Calculated properties

formula; system; method; remark; log10 equilibrium constant (25 °C)
ligand exchange [Hf(OH)6]²⁻ + C4H6O5 → [Hf(C4H3O5)(OH)3]²⁻ + 3 H2O in water; ligand, in any protonation state: L-malate; PBE0-D3(BJ)/SMD//B3LYP-D4 with 12 explicit outer waters; "not checked against measurements, and ωB97M-V/SMD's mean absolute error on binding constants is 2.5 log units; a structure keeps a stray imaginary mode"; 15.4
complexation of aqueous Zr(OH)4(H2O)2 by C5H9NO2 to form Zr(C5H8NO2)(OH)3(H2O) plus 2 H2O; ligand, in any protonation state: L-prolinate; r²SCAN-D4/SMD//B3LYP-D4 with no outer waters; not checked against measurements, and ωB97M-V/SMD's mean absolute error on binding constants is 9.3 log units; 3.7
complexation of aqueous Ti(OH)4(H2O)2 by C6H15NO3 to form Ti(C6H13NO3)(OH)2 plus 4 H2O; ligand, in any protonation state: triethanolamine; LC-ωPBE-D3(BJ)/SMD//B3LYP-D4 with no outer waters; not checked against measurements, and ωB97M-V/SMD's mean absolute error on binding constants is 9.3 log units; 16.7
the aqueous equilibrium [Ge(C6H4O2)(OH)3]⁻ + C6H6O2 ⇌ [Ge(C6H4O2)2(OH)(H2O)]⁻ + H2O; ligand, in any protonation state: catecholate; ωB97M-V/C-PCM//B3LYP-D4 with no outer waters; not checked against measurements, and ωB97M-V/SMD's mean absolute error on binding constants is 9.3 log units; 1.5
aqueous ligand substitution [Hf(OH)4(H2O)2] + C7H6O2 → [Hf(C7H5O2)(OH)3(H2O)2] + H2O; ligand, in any protonation state: benzoate; ωB97M-V/C-PCM//B3LYP-D4 with no outer waters; not checked against measurements, and ωB97M-V/SMD's mean absolute error on binding constants is 9.3 log units; 4.6
the aqueous equilibrium [Si(C2O4)2(OH)2]²⁻ + C2H2O4 ⇌ [Si(C2O4)3]²⁻ + 2 H2O; ligand, in any protonation state: oxalate; ωB97M-V/C-PCM//B3LYP-D4 with no outer waters; not checked against measurements, and ωB97M-V/SMD's mean absolute error on binding constants is 9.3 log units; 12.3
the aqueous equilibrium [Ge(OH)5]⁻ + C6H6O3 ⇌ [Ge(C6H5O3)(OH)4]⁻ + H2O; ligand, in any protonation state: maltolate; PBE0-D3(BJ)/SMD//B3LYP-D4 with no outer waters; not checked against measurements, and ωB97M-V/SMD's mean absolute error on binding constants is 9.3 log units; 2.2
aqueous ligand substitution [As(H2PO4)(OH)2] + H3PO4 → [As(H2PO4)2(OH)] + H2O; ligand, in any protonation state: phosphate; r²SCAN-D4/SMD//B3LYP-D4 with no outer waters; not checked against measurements, and ωB97M-V/SMD's mean absolute error on binding constants is 9.3 log units; 0.1
complexation reaction [MoO(OH)3(H2O)] + H3PO4 → [MoO(H2PO4)(OH)2(H2O)2] in water; ligand, in any protonation state: phosphate; PBE0-D3(BJ)/SMD//B3LYP-D4 with no outer waters; not checked against measurements, and ωB97M-V/SMD's mean absolute error on binding constants is 9.3 log units; 4.8
formation of [Hf(C3H4O3)(H2O)6]²⁺ from [Hf(OH)2(H2O)6]²⁺ and C3H6O3 with release of 2 H2O in aqueous solution; ligand, in any protonation state: L-lactate; PBE0-D3(BJ)/SMD//B3LYP-D4 with no outer waters; not checked against measurements, and ωB97M-V/SMD's mean absolute error on binding constants is 9.3 log units; 6.7
the aqueous equilibrium [WO4]²⁻ + C6H5NO2 ⇌ [WO3(C6H4NO2)(OH)]²⁻; ligand, in any protonation state: picolinate; ωB97M-V/C-PCM//B3LYP-D4 with no outer waters; not checked against measurements, and ωB97M-V/SMD's mean absolute error on binding constants is 9.3 log units; 4.4
the aqueous equilibrium [WO4]²⁻ + C2H5NO2 ⇌ [WO3(C2H3NO2)(H2O)]²⁻; ligand, in any protonation state: acetohydroxamate; PBE0-D3(BJ)/SMD//B3LYP-D4 with 12 explicit outer waters; not checked against measurements, and ωB97M-V/SMD's mean absolute error on binding constants is 2.5 log units; -2.3
formation of [Hf(C4H4O5)(H2O)5]²⁺ from [Hf(OH)2(H2O)6]²⁺ and C4H6O5 with release of 3 H2O in aqueous solution; ligand, in any protonation state: L-malate; r²SCAN-D4/SMD//B3LYP-D4 with 12 explicit outer waters; not checked against measurements, and ωB97M-V/SMD's mean absolute error on binding constants is 2.5 log units; 4.9
association of [As(C3H2O4)(OH)4]⁻ with C3H4O4 in aqueous solution, yielding [As(C3H3O4)2(OH)4]⁻; ligand, in any protonation state: malonate; r²SCAN-D4/SMD//B3LYP-D4 with no outer waters; not checked against measurements, and ωB97M-V/SMD's mean absolute error on binding constants is 9.3 log units; -2.3